According to r²SCAN, monoclinic ZrO2 (P2_1/c) (remark: doubtful: it includes the strain energy of another functional's geometry) has a relative energy (fluorite-type polymorph taken as zero) of -55.30 meV atom⁻¹. According to revPBE, monoclinic HfO2 (remark: doubtful: it includes the strain energy of another functional's geometry) has a relative energy (fluorite-type polymorph taken as zero) of -101.0 meV atom⁻¹.